* chlorine substituting for oxygen in amorphous indium zinc oxide with In:Zn = 1:2, site average: HISS + transition-state theory with r²SCAN prefactors (remark: a learned potential made the glass; not checked against measurements; a lower hop is often missed; one hop doesn't show how mobile it is) log10 of the lowest-barrier hop's rate per second (charge +1, Cl moves to another place, at 100 °C) -13.7, log10 of the lowest-barrier hop's rate per second (charge +1, Cl moves to another place, at 250 °C) -6.1, log10 of the lowest-barrier hop's rate per second (charge +1, Cl moves to another place, at 400 °C) -1.9
* substitutional N on an O site near the amorphous HfO2/amorphous In3GaZn2O8 interface, at a depth of 0.5 Å in amorphous HfO2 from interface 1, with 2 Hf, 1 In and 1 Zn nearest neighbors: HSE06 hybrid DFT (remark: one site in one model) net spin moment (charge state +4) 1 μB, length of the N atom's shortest bond, to O (charge state +4) 1.305 Å, intrinsic atomic orbital (IAO) charge of the N atom (charge state +4) 0.11 e, largest Hirshfeld spin of one atom, on N (charge state +4) 0.54 μB
* hydroxylated α-cristobalite SiO2(101) (single silanols, 4.9 OH/nm²), band of the O-H stretch of OH bonded to Si and Zr (one mode per cell) at the reacting site before the step Zr-O-H* + Hf(NMe2)4 → Zr-O-Hf(NMe2)3* + HNMe2 (earlier: ZrCl4 binds at O-H and loses Cl as HCl, then H2O replaces the grafted group's Cl with OH, releasing HCl (three times)), cell area 1.6 nm²: DFT (PBEsol) (remark: such values missed their lab check in r2SCAN+rVV10) harmonic wavenumber 3548 cm-1
* InGaZnO4 (R3m) with Ta on 11.1% of the Zn sites (1.4×10²¹ cm⁻³), crystal with Ga and Zn in separate layers, periodic array of neutral dopants, at the undoped r2SCAN lattice, site symmetry m, no spin-orbit coupling: LAK on r²SCAN geometries (remark: the same calculation in HSE06 missed its lab check; another form is close in energy, and other methods may prefer it) rise of the absorption edge (undoped host with as many electrons in rigid bands) 1.854 eV, optical effective mass (undoped host with as many electrons in rigid bands) 0.627 m_e, unscreened plasma energy (undoped host with as many electrons in rigid bands) 2.45 eV
* amorphous oxide with a metal composition of In:Ga:Zn = 5:1:3, O atom (bonded to 2 In and 1 Ga; 2.71 Å from the defect) at an O vacancy holding one H (charge -1; as H on metal; the missing O was bonded to 3 In and 1 Zn; nearest metals In at 1.6 Å, In at 2.0 Å, Zn at 2.1 Å, In at 2.7 Å and In at 3.4 Å): LAK on r²SCAN geometries (remark: such values missed their lab check; a learned potential made the glass; it may ionize in a larger cell; metals trap two of the electrons, and in HSE06 such forms are almost never as stable as charge +1) quadrupole coupling C_Q of ¹⁷O 4.87 MHz
* α-Ga2O3 (R-3c), interstitial Ar: DD-RSH-CAM (remark: the carriers may be the host's own; a lower state may be missing; the host's gap may be too wide; this method missed its lab check) transition level above valence band (+2/0) 3.62 eV, transition level below conduction band (+2/0) 2.27 eV
* splitting of adsorbed SiI3OCH3 into adsorbed SiI2OCH3 and one iodine adatom on the silicon-terminated (210) face of HfSi (axis lengths b < c < a): rev-vdW-DF2 (remark: this method missed its lab check; an adsorbate has partly split; it probably has a faster way to split) activation barrier from the adsorbed reactant 0.09 eV
* InGaZnO4 (R3m), cleavage on the (0001) plane, cation-ordered R3m structure, cut between atomic planes 1.96 Å apart, with O outermost on one side and Ga and O on the other: PBEsol on rescaled r²SCAN geometries (remark: not checked against measurements; may depend on the slab's thickness) rigid work of separation (both faces together, unrelaxed) 3.88 J/m²
* bare (100)-oriented copper surface, ordered monolayer of the alcohol C10H5F17O (R-OH → RO* + ½ H2, R = 1H,1H,2H,2H-perfluorodecyl), molecular coverage 2.25 nm⁻², 1 per periodic cell: optB88-vdW on rev-vdW-DF2 geometries (remark: not checked against measurements; noisy by about 0.05 eV) work function of the uncoated surface 4.83 eV
* WSi2 (I4/mmm), P hopping between interstitial positions, kick-out path with P replacing lattice Si, fastest axis [001], P2 pressure of 1 bar, dilute limit, compound formation neglected: r²SCAN + harmonic transition-state theory (remark: not checked against measurements; reaching this path from the most stable site may cost more) log10 of the permeability in atoms/(m s) (100 °C) -75.0, log10 of the permeability in atoms/(m s) (400 °C) -33.4, log10 of the permeability in atoms/(m s) (800 °C) -14.1
* the reaction CH3CHCHC(CH3)O* → CH3CCHC(CH3)O* + H* on Co/Si-terminated CoSi2(110): RPBE//rev-vdW-DF2 (remark: not checked against measurements) reaction energy (each species adsorbed separately) 0.23 eV
* CH3C(CH3)NH on Al-terminated NiAl(100): detailed balance with unit sticking on RPBE//rev-vdW-DF2 (remark: the same calculation in rev-vdW-DF2 missed its lab check on binding energies) log10 of the desorption rate constant in s⁻¹ (200 °C) 3.8, log10 of the desorption rate constant in s⁻¹ (300 °C) 6.4, log10 of the desorption rate constant in s⁻¹ (400 °C) 8.2
* ordered Hf0.5Zr0.5O2 (Pc), N substitutional on O, 2Hf+1Zr-coordinated O site (mean 2.11 Å), net spin polarization 1 μB in the 0 charge state and 0 μB in the -1 charge state, -1 state taken in its metastable configuration: r2SCAN meta-GGA (remark: one charge is never the lowest (negative U); such barriers missed their lab check, and real ones can be far lower) classical capture barrier from the configuration-coordinate curves (electron capture at charge 0) 0.78 eV, Marcus capture barrier (electron capture at charge 0) 0.74 eV
* bixbyite Y2O3, N substitutional on O paired with the H interstitial, charge -1, spin 1/2, about C1 symmetry, nucleus: Y with 6 O at 2.27 to 2.35 Å, 3.76 Å from the atom with the most spin: HSE06 hybrid DFT (remark: hardly checked against measurements for such a metal; this charge is never the stable one; the orbital term is left out, and may be large; the isotropic part lacks core polarization) principal ⁸⁹Y hyperfine value (smallest in size) -30.5 MHz, principal ⁸⁹Y hyperfine value (middle in size) -30.5 MHz, principal ⁸⁹Y hyperfine value (largest in size) -35.1 MHz
* Ge(OH)3–OGe(OH)3 + H3O⁺(aq) (Ge–O acid hydrolysis, GeO2 cluster model), 1 additional explicit water molecule(s), etchant 1 mol/L, associative pathway: LC-ωPBE-D3(BJ)/SMD//B3LYP-D4 (remark: this method missed its lab check; with so few waters the separated reactants lie too high, so the etchant seems too reactive) Gibbs energy of the product complex relative to the separated reactants (25 °C) 28.0 kJ/mol
* gas-phase dissociative electron attachment e⁻ + MoCl5(OSiMe3) → MoCl4(OSiMe3)⁻ + Cl: r²SCAN-D4//ωB97X-D3(BJ) (remark: not checked against measurements) thermochemical threshold energy at 0 K -1.51 eV
* Hf(CH2)(CH3)* fragmentation step giving Hf(CH3)* + CH2* on a HfN(100) slab with an Hf/N mixed termination: RPBE//rev-vdW-DF2 (remark: this method puts whole depositions too far uphill) reaction energy (each species adsorbed separately) 1.52 eV
* clean InSb(110), reaction GaCl3(g) → GaCl2* + Cl* (dissociative adsorption; GaCl2 goes to the Sb atom and Cl to the In atom) at two bonded surface atoms (bare In and bare Sb), 1.80 nm² cell: transition-state theory on ωB97M-V//r²SCAN+rVV10 (remark: r2SCAN+rVV10 missed its lab check on barriers) log10 of the rate constant of crossing the barrier in s⁻¹ (from the adsorbed state, 300 °C) 5.7, log10 of the rate constant of crossing the barrier in s⁻¹ (from the adsorbed state, 400 °C) 6.8, log10 of the rate constant of crossing the barrier in s⁻¹ (from the adsorbed state, 500 °C) 7.6
* amorphous oxide with a metal composition of In:Ga:Zn = 1:3:6, Zn atom (bonded to 4 O at 1.92 to 2.04 Å), non-defective cell, melt-quench realization 5: r²SCAN with semicore states (remark: such values missed their lab check; a learned potential made the glass) quadrupole coupling C_Q of ⁶⁷Zn 22.1 MHz
* polar orthorhombic (Pca21) HfO2 with Mg on 3.12% of the cation sites and Mo on 3.12% of the cation sites, σ = 0, Hf30MgMoO64 SQS (one configuration), lowest path found for P reversal of 32 f.u., no constraint on the path: r²SCAN+rVV10 volume per cation site (at the transition state) 33.18 Å³, computed band gap (at the transition state) 2.54 eV
* rock salt AlN with Ga on 4.17% of the cation sites and Lu on 4.17% of the cation sites, stress-free, one quasi-random Al44Ga2Lu2N48 cell: DFT (PBEsol) (remark: the same calculation in r2SCAN+rVV10 missed its lab check) energy relative to the wurtzite phase 246.9 meV per formula unit
* layered hexagonal (held flat) AlN with Li on 4.17% of the cation sites and Ta on 4.17% of the cation sites, stress-free, one quasi-random Al44Li2Ta2N48 cell: DFT (PBEsol) (remark: not checked against measurements) energy relative to the wurtzite phase 122.4 meV per formula unit
* vacancy on the Si site near the interface of SiO2 on the polar faces of 4H-polytype SiC, model 4, C-coordinated site (CN = 4) in 4H-SiC, d = 6.4 Å from interface 2, (000-1) C face in contact with SiO2: HSE06 hybrid DFT (remark: one site in one model; this method missed its lab check) vertical level above valence band of 4H-SiC (charge -2 to -3) 3.17 eV, relaxation energy after the vertical transition (charge -2 to -3) 0.36 eV, vertical level above valence band of 4H-SiC (charge -3 to -2) 2.48 eV, relaxation energy after the vertical transition (charge -3 to -2) 0.33 eV, mass-weighted displacement ΔQ between the charge states (-2/-3) 0.9 amu^½ Å
* zircon (ZrSiO4), P substitutional on Si paired with a P substitutional on Si, charge 0, atom: P with 4 O at 1.53 to 1.55 Å, part of the defect: PBEsol ΔSCF on r²SCAN geometries (remark: such values missed their lab check, which had only other elements) core-level P 2p binding-energy shift (relative to P on Si's site at charge +1) -0.27 eV
* NiSi2 (Fm-3m), Ge hopping between interstitial positions: PBEsol on r²SCAN geometries (remark: not checked against measurements) migration barrier (in all three dimensions) 0.74 eV, solution energy at the highest saddle (against bulk Ge) 5.05 eV
* bixbyite In2O3 (Ia-3), Sc substitutional on In, 1 × 10²⁰ cm⁻³ defects in the +2 charge state on C2 indium sites, excluding phonon scattering by free carriers: PBEsol (partly with r²SCAN force constants) + T-matrix and Boltzmann transport (remark: the same calculation in r2SCAN missed its lab check on dopants that give free carriers; the defect's scattering is probably a little low) lattice thermal conductivity at 300 K (with only the defect's force-constant change) 11.3 W/(m K)
* amorphous TiSi2O6, reaction Si-O + NH3 → Si-NH2 + H-O of one molecule with one Si-O bond, at one 1.66 Å bond picked for a low transition state, with the attacked Si bonded to 4 O, and the leaving O to 1 Si and 1 Ti at an angle of 142° to the bond, before the molecule comes: r²SCAN+rVV10 (remark: a learned potential made the glass) Bader charge of the attacked Si 3.25 e, Bader charge of the leaving O -1.36 e
* Cl on the Mo site at the tetragonal MoSi2(110)/Ru(0001) coincidence interface, interfacial solute density of one atom per 1.24 nm², 7:19 surface cells in coincidence at 4.2°, ruthenium layer strained by 1.6% and 1.3%: r2SCAN meta-GGA (remark: not checked against measurements; an idealized interface, with no sites tried inside the Ru; the conductor would break within itself first) free-surface segregation energy from a substitutional site in bulk MoSi2 (negative if bound) (solute on the MoSi2 fracture surface) -6.71 eV
* Ge(100)-(2×1), with one H on each dimer atom, Zr atom (in C9H17N2Zr; bonded to 2 N and 5 C, and to Ge of the surface) of the adsorbed product of the step Ge-H* + ZrCp(NMe2)3 → Ge-Zr(C5H5)(NMe2)2* + HNMe2, coverage 0.78 per nm²: r²SCAN ΔSCF on r²SCAN+rVV10 geometries (remark: its lab check passed, but had no case like this; its calibration, in a metal, may not carry over; the product may have lower forms; less sure for a transition metal in a compound) core-level Zr 3d5/2 binding energy (from the vacuum level of the adsorbate-free surface, calibrated to one measured line) 185.16 eV
* the reaction Rh(CH2CHCH2)3* → Rh(CH2CHCH2)2(CH2CHCH)* + H* on Rh(111) precovered with 7.6 CO per nm², 1.57 nm² cell: r²SCAN+rVV10//rev-vdW-DF2 (remark: the same calculation in rev-vdW-DF2 missed its lab check on clean surfaces' barriers; any barrier to entering the layer is left out; the slab's lower magnetic state isn't used) energy of the transition state relative to the gas-phase reactant -1.99 eV
* the aqueous cleavage of the B-O bond of [B(OH)3-OSiH3]⁻ (a cluster model of borosilicate glass) by HF, 3 further explicit waters, etchant at 1 mol/L, dissociative path: PBE0-D3(BJ)/SMD//B3LYP-D4 (remark: this method missed its lab check; the change with temperature is unreliable) log10 of the Eyring rate per bond in s⁻¹ (80 °C, 1 mol/L of etchant) 6.8
* TaSi2 (P6222), Fe migration by the vacancy mechanism, on Ta's site, paired with a vacancy of Ta: r2SCAN meta-GGA (remark: this method missed its lab check; an upper bound; a lower path may be missing) activation energy of diffusion at a fixed vacancy concentration 5.37 eV